DFT results

We ran PBE perturbation theory on TON-framework SiGeO4 containing 0 –CF2– bridges and found that its refr. index is 1.509.